Simulation summary

According to r2SCAN on r2SCAN+rVV10 geometries, a substrate-free HfO2 film with a thickness of 6 cation layers, cut parallel to the (100) plane of the polar Pca21 crystal (polar axis ∥ c, uncapped, 1×2 cell, Hf-site Dy doping in the surface cation plane, 2 Dy and 1 O vacancy per 51 Å²) (remark: not checked against measurements; the doped film is only metastable) has a Dy incorporation energy per Dy (bixbyite Dy2O3 in, monoclinic HfO2 out) of 0.147 eV per Dy and a dopant-induced shift in the vacuum-level step ΔE_vac (dopant side minus far side) of -1.06 eV.